Simulation summary

crystal	system	theory	remark	electronic reaction energy [eV]	reaction free energy with each gas at 1 bar (200 °C) [eV]	reaction free energy with each gas at 1 bar (300 °C) [eV]	reaction free energy with each gas at 1 bar (400 °C) [eV]
Co(CH₂CHCH₂)(CO)₃(g) + 3 HCOOH(g) → Co(s) + 9 CO(g) + (11/2) H₂(g)	-	RPBE//rev-vdW-DF2	this method missed its lab check, putting depositions too far uphill	8.44	0.03	-1.41	-2.84
reaction Ti(N(CH3)2)3Cp(g) + 2 SiH3Cl(g) → TiSi(s) + 3 CH3NCH2(g) + SiCl2(g) + 5/2 C2H4(g) + 2 H2(g)	-	r²SCAN+rVV10//rev-vdW-DF2	this method missed its lab check, putting depositions too far uphill	6.18	1.87	1.04	0.22
reaction Co(Me-amd)2(g) + Si2H6(g) → CoSi2(s) + 2 CH3CHNCH3(g) + 2 HCN(g) + 4 H2(g)	Me-amd: N,N'-dimethylacetamidinate	optB88-vdW//rev-vdW-DF2	this method missed its lab check, putting depositions too far uphill	1.05	-3.12	-3.87	-4.61
overall reaction RuO₄(g) + (4/3) SiH₄(g) → Ru(s) + (4/3) SiO(g) + (8/3) H₂O(g)	-	RPBE//rev-vdW-DF2	this method missed its lab check, putting depositions too far uphill	-4.17	-5.08	-5.35	-5.61
the reaction 2 WOF4(g) + 3/2 SiH4(g) → W(s) + WO2F2(g) + 3/2 SiF4(g) + 3 H2(g)	-	rev-vdW-DF2	this method missed its lab check, putting depositions too far uphill	-4.33	-5.37	-5.57	-5.78
reaction Ir(CH2CHCH2)(CO)3(g) + 17/2 O3(g) → Ir(s) + 3 CO2(g) + 3 CO(g) + 17/2 O2(g) + 5/2 H2O(g)	-	rev-vdW-DF2	this method missed its lab check, putting depositions too far uphill	-27.27	-32.30	-33.36	-34.38
reaction Ni(CH2CHCH2)Cp(g) + (CH3)2NNH2(g) → Ni(s) + 8/3 CH3CHCH2(g) + 2 HCN(g)	-	rev-vdW-DF2	this method missed its lab check, putting depositions too far uphill	0.77	-1.76	-2.23	-2.71
reaction Sc(Me-amd)3(g) + 1/3 Si3H8(g) → ScSi(s) + 3 C2H4(g) + 6 HCN(g) + 35/6 H2(g)	Me-amd: N,N'-dimethylacetamidinate	r²SCAN+rVV10//rev-vdW-DF2	this method missed its lab check, putting depositions too far uphill	15.76	5.00	3.11	1.22
the reaction Cu(hfac)2(g) + 21/4 O3(g) → Cu(s) + 5/2 CF4(g) + 7/4 CO2(g) + 23/4 CO(g) + 21/4 O2(g) + 2 HF(g)	hfac: hexafluoroacetylacetonate	RPBE//rev-vdW-DF2	this method missed its lab check, putting depositions too far uphill	-17.22	-25.82	-27.50	-29.16
the reaction Mo5Si3(s) + MoCl4(g) → 2 Mo3Si(s) + SiCl4(g)	-	r²SCAN+rVV10//rev-vdW-DF2	this method missed its lab check, putting depositions too far uphill	-1.75	-1.51	-1.46	-1.41
reaction 2 Ni(iPr-dad)2(g) + 6 Al(CH3)3(g) → Ni2Al3(s) + 3 AlH(CH3)2(g) + 12 CH3CCH(g) + 8 HCN(g) + 41/2 H2(g)	iPr-dad: 1,4-diisopropyl-1,4-diazabutadiene	optB88-vdW//rev-vdW-DF2	this method missed its lab check, putting depositions too far uphill	41.85	11.95	6.91	1.83
reaction HfCp2Cl2(g) + 0.7674 Si2H6(g) → HfSi(s) + 1.581 CpH(g) + 0.5349 SiCl2(g) + 1.047 C2H4(g) + 0.9302 HCl(g)	-	RPBE//rev-vdW-DF2	this method missed its lab check, putting depositions too far uphill	2.65	1.04	0.69	0.35
the reaction Mo(PF3)6(g) + O2(g) → Mo(s) + 2 POF3(g) + 4 PF3(g)	-	RPBE//rev-vdW-DF2	this method missed its lab check, putting depositions too far uphill	-3.30	-6.72	-7.37	-8.01
the reaction 7 AlH3(N(CH3)3)(g) + ZrCl4(g) → ZrAl3(s) + 4 AlH2Cl(g) + 7 N(CH3)3(g) + 13/2 H2(g)	-	r²SCAN+rVV10//rev-vdW-DF2	this method missed its lab check, putting depositions too far uphill	3.52	-2.97	-4.19	-5.42
reaction Ru(acac)2(CO)2(g) + AlCl3(g) + 7/2 H2(g) → RuAl(s) + CH3CCC(CH3)O(g) + CH3CHO(g) + CH3CCH(g) + 2 CO(g) + 3 HCl(g) + 2 H2O(g)	acac: acetylacetonate	r²SCAN+rVV10//rev-vdW-DF2	this method missed its lab check, putting depositions too far uphill	8.15	4.16	3.34	2.53
reaction Ni(CH2CHCH2)Cp(g) + 5/2 SiH2Cl2(g) → NiSi2(s) + CpH(g) + 1/2 SiCl2(g) + 3/2 C2H2(g) + H2(g) + 4 HCl(g)	-	rev-vdW-DF2	this method missed its lab check, putting depositions too far uphill	5.39	2.18	1.58	0.98